Computed values

compound	system	functional	remark	result
amorphous In-Ga-Zn-O (In:Ga:Zn = 2:1:3)	O atom (bonded to 3 In and 1 Zn; 2.87 Å from the defect) at an O vacancy (charge 0; the missing O was bonded to 3 In and 1 Zn; nearest metals In at 1.7 Å, Zn at 1.9 Å, In at 2.5 Å, In at 2.6 Å and In at 3.2 Å)	LAK on r²SCAN geometries	such values missed their lab check; a learned potential made the glass; includes a lasting rearrangement of the glass; the sign means little, as η is near 1	¹⁷O quadrupolar coupling constant C_Q -2.23 MHz
amorphous form of InGaZnO4	O atom (bonded to 2 In and 1 Ga; 2.87 Å from the defect) at an O vacancy with one H 2.3 Å away (charge -1; as H on metal; the missing O was bonded to 1 In and 2 Ga; the metals nearest to the vacant site are Ga at 1.5 Å, Zn at 1.6 Å, Zn at 2.3 Å, Ga at 2.5 Å and Ga at 3.0 Å)	HSE06 on r²SCAN geometries	such values missed their lab check; a learned potential made the glass; metals trap two of the electrons, and in HSE06 such forms are almost never as stable as charge +1	¹⁷O quadrupolar coupling constant C_Q 5.84 MHz
amorphous In-Zn oxide (In:Zn = 2:1)	O atom (of a hydroxyl; neighbours In at 2.25 Å (which has 5 O), In at 2.29 Å (6 O), In at 2.32 Å (6 O); H at 0.971 Å; 0.97 Å from the defect) at interstitial H (charge +1; as a hydroxyl; nearest metals Zn at 2.4 Å, In at 2.6 Å, Zn at 2.8 Å, In at 2.9 Å and In at 2.9 Å)	DFT (r2SCAN)	such values missed their lab check; a learned potential made the glass	¹⁷O quadrupolar coupling constant C_Q -5.82 MHz; asymmetry parameter η of the electric field gradient tensor 0.47
a-InGaO (In:Ga = 1:2)	O atom (bonded to 1 In and 2 Ga; 3.53 Å from the defect) at an O vacancy holding one H (charge +1; as H on metal; the missing O was bonded to 1 In and 2 Ga; nearest metals Ga at 1.9 Å, In at 2.2 Å, Ga at 2.3 Å, Ga at 3.1 Å and Ga at 3.7 Å)	LAK on r²SCAN geometries	such values missed their lab check; a learned potential made the glass	¹⁷O quadrupolar coupling constant C_Q 5.32 MHz